We ran SevenNet-0 (machine-learned potential) on Pt4Pd3Al (I4/mmm) and found that its C44 is 62.94 GPa, its Poisson's ratio (Voigt–Reuss–Hill average) is 0.386, its polycrystalline longitudinal sound velocity is 3.782 km/s, its vt (polycrystal) is 1.630 km/s and its Debye temperature ΘD from the average sound velocity is 220.3 K.
When tetragonal Rb3NbO4 (I4/mmm) is calculated with MACE-MPA-0 (machine-learned potential), the C44 is 25.36 GPa, the Poisson's ratio (Voigt–Reuss–Hill average) is 0.297, the polycrystalline longitudinal sound velocity is 4.885 km/s, the vt (polycrystal) is 2.624 km/s and the Debye temperature ΘD from the average sound velocity is 327.7 K.
We ran PET-OMat-S (machine-learned potential) on trigonal Be2PbS3 (P-3m1) and found that its C44 is 32.27 GPa, its Poisson's ratio (Voigt–Reuss–Hill average) is 0.326, its polycrystalline longitudinal sound velocity is 4.753 km/s, its vt (polycrystal) is 2.414 km/s and its Debye temperature ΘD from the average sound velocity is 317.2 K.
We ran PET-MAD-S 1.6 (machine-learned potential) on trigonal BaMg2S3 (P-3m1) and found that its C44 is 42.25 GPa, its Poisson's ratio (Voigt–Reuss–Hill average) is 0.257, its polycrystalline longitudinal sound velocity is 5.603 km/s, its vt (polycrystal) is 3.203 km/s and its Debye temperature ΘD from the average sound velocity is 377.6 K.
We ran SevenNet-l3i5 (machine-learned potential) on CsRb3Se2 (P-4m2) and found that its C44 is 4.16 GPa, its Poisson's ratio (Voigt–Reuss–Hill average) is 0.318, its polycrystalline longitudinal sound velocity is 2.488 km/s, its vt (polycrystal) is 1.287 km/s and its Debye temperature ΘD from the average sound velocity is 119.3 K.
When tetragonal CaNi2P2 (I4/mmm) is calculated with PET-OMAD-S (machine-learned potential), the C44 is 89.12 GPa, the Poisson's ratio (Voigt–Reuss–Hill average) is 0.248, the polycrystalline longitudinal sound velocity is 6.516 km/s, the vt (polycrystal) is 3.772 km/s and the Debye temperature ΘD from the average sound velocity is 519.2 K.
When tetragonal BaAgSn (P4/nmm) is calculated with PET-OMat-S (machine-learned potential), the C44 is 9.77 GPa, the Poisson's ratio (Voigt–Reuss–Hill average) is 0.320, the polycrystalline longitudinal sound velocity is 2.762 km/s, the vt (polycrystal) is 1.420 km/s and the Debye temperature ΘD from the average sound velocity is 148.5 K.
When tetragonal AgNi4Zn5 (P4/mmm) is calculated with MACE-MPA-0 (machine-learned potential), the C44 is 75.26 GPa, the Poisson's ratio (Voigt–Reuss–Hill average) is 0.375, the polycrystalline longitudinal sound velocity is 4.352 km/s, the vt (polycrystal) is 1.946 km/s and the Debye temperature ΘD from the average sound velocity is 278.9 K.